bare (110) face of NiAl, C atom (bonded to 2 H and C, and to Ni of the surface; one of 2 alike) of intact adsorbed C2H4, 1.08 nm⁻² coverage by r²SCAN ΔSCF on r²SCAN+rVV10 geometries (remark: its lab check passed, but had no case like this) -> C 1s binding energy (referenced to the Fermi level, calibrated to one measured line) 283.96 eV
gaseous SnH3(NHMe), name: trihydrido(methylamido)tin by PBE0-D3(BJ)//ωB97X-D3(BJ) (remark: not checked against measurements; the ion is at best metastable) -> EA_ad -0.21 eV, first VDE of the corresponding monoanion 1.07 eV